Computed values

Crystal & System & Theory & Smallest Al-Al separation within the cluster [Å] & Nearest-neighbor distance to a surface O atom [Å] & q_B(cluster) [e] & Hirshfeld net spin population N↑ − N↓ of the cluster [μ_B] & Cluster–substrate binding energy excluding the relaxation of the detached cluster (positive = bound) [eV] \\
\hline
Al_2 on OH-covered monoclinic HfO2(-111) (terminal OH: 2.3 nm⁻², bridging OH: 2.3 nm⁻²) & most favorable lying-down configuration & r2SCAN+rVV10 & 2.53 & 1.82 & 1.00 & 0.0 & 3.06 \\